Within the learned potential PET-MAD (on structures that it relaxed and DFT didn't), ZnMg$_5$O$_6$ (P-3m1, No. 164) (ion: H, by: interstitial) is found to have a migration energy of interstitial hydrogen from a machine-learned potential of 0.62 eV. Within the learned potential PET-MAD (on structures that it relaxed and DFT didn't), cubic perovskite SrGeO$_3$ (ion: H, by: interstitial) is found to have a migration energy of interstitial hydrogen from a machine-learned potential of 0.30 eV and a 3D migration barrier of interstitial H (machine-learning potential) of 0.30 eV. Mg₂ScSm (Fm3̄m, no. 225) (ion: H, by: interstitial) was studied in the learned potential PET-OMat (on structures that it relaxed and DFT didn't), where its migration energy of interstitial hydrogen from a machine-learned potential equals 0.19 eV and its 3D migration barrier of interstitial H (machine-learning potential) equals 0.19 eV.